## the reaction Al(CH3CH(CH2)CH3)3* → Al(CH3CH(CH2)CH3)2* + CH3CH(CH2)CH3* on Al-terminated θ-CuAl2(001) precovered with 21.9 Cu per nm², 1.83 nm² cell
rev-vdW-DF2 results
remark: the layer has a lower arrangement that the search missed; the layer is metastable
TS Al···C distance (bond cleavage): 3.28 Å
magnitude of the TS imaginary frequency with the slab atoms held fixed: 56 cm^-1
q_Bader(ads) at the TS: 0.24 e
zero-point energy contribution to the forward activation barrier: -0.02 eV

## reaction Al(C2H5)3* → Al(C2H5)2* + C2H5* on Al/Ni-terminated NiAl(110) precovered with 4.3 CO per nm², 0.94 nm² cell
rev-vdW-DF2 results
TS Al···C distance (bond cleavage): 3.26 Å
magnitude of the TS imaginary frequency with the slab atoms held fixed: 177 cm^-1
q_Bader(ads) at the TS: 0.09 e
zero-point energy contribution to the forward activation barrier: -0.05 eV

## reaction Al(CH3CH(CH2)CH3)(EtCp)* → Al(EtCp)* + CH3CH(CH2)CH3* on Al/Co-terminated CoAl(110)
rev-vdW-DF2 results
TS Al···C distance (bond cleavage): 2.44 Å
magnitude of the TS imaginary frequency with the slab atoms held fixed: 91 cm^-1
q_Bader(ads) at the TS: -0.21 e
zero-point energy contribution to the forward activation barrier: -0.06 eV

## surface reaction Al(CH₃CH(CH₂)CH₃)3Cl(ads) + RuCl(CO)₃(ads) → Al(CH₃CH(CH₂)CH₃)2Cl(ads) + Ru(CH₃CH(CH₂)CH₃)Cl(CO)₃(ads) on RuAl(100) with Al termination
rev-vdW-DF2 results
remark: a much lower path may exist
TS Al···C distance (bond cleavage): 2.29 Å
dTS(C-Ru), forming bond: 2.37 Å
magnitude of the TS imaginary frequency with the slab atoms held fixed: 293 cm^-1
q_Bader(ads) at the TS: -2.57 e
zero-point energy contribution to the forward activation barrier: 0.05 eV

## reaction Al(CH3)* → Al* + CH3* on Al/Sc-terminated Al3Sc(111) precovered with 13.8 Al per nm², 1.16 nm² cell
rev-vdW-DF2 results
TS Al···C distance (bond cleavage): 2.70 Å
magnitude of the TS imaginary frequency with the slab atoms held fixed: 84 cm^-1
q_Bader(ads) at the TS: -0.49 e
zero-point energy contribution to the forward activation barrier: -0.03 eV

## reaction Al(C2H5)* → Al* + C2H5* on Al-terminated γ-TiAl(110)
rev-vdW-DF2 results
TS Al···C distance (bond cleavage): 2.77 Å
magnitude of the TS imaginary frequency with the slab atoms held fixed: 97 cm^-1
q_Bader(ads) at the TS: -0.92 e
zero-point energy contribution to the forward activation barrier: -0.05 eV

## the reaction Al(CH3CH(CH2)CH3)3Br* + TiBr3* → Al(CH3CH(CH2)CH3)2Br* + Ti(CH3CH(CH2)CH3)Br3* on Al-terminated Al3Ti(110)
rev-vdW-DF2 results
TS Al···C distance (bond cleavage): 3.15 Å
dTS(C-Ti), forming bond: 3.44 Å
magnitude of the TS imaginary frequency with the slab atoms held fixed: 25 cm^-1
q_Bader(ads) at the TS: -1.78 e
zero-point energy contribution to the forward activation barrier: 0.03 eV

## decomposition of adsorbed AlH₂(CH₃) to adsorbed AlH₂ and adsorbed CH₃ on Al/Ir-terminated IrAl(110)
rev-vdW-DF2 results
remark: the barrier may be far too high, as the path may not begin at the reactant's lowest pose
TS Al···C distance (bond cleavage): 2.63 Å
magnitude of the TS imaginary frequency with the slab atoms held fixed: 183 cm^-1
q_Bader(ads) at the TS: 0.41 e
zero-point energy contribution to the forward activation barrier: -0.04 eV

## Al(CH₃O)(CH₃)(ads) → Al(CH₃O)(ads) + CH₃(ads) on Al₃Ta(110) with Al termination
rev-vdW-DF2 results
TS Al···C distance (bond cleavage): 2.55 Å
magnitude of the TS imaginary frequency with the slab atoms held fixed: 89 cm^-1
q_Bader(ads) at the TS: -0.76 e
zero-point energy contribution to the forward activation barrier: -0.03 eV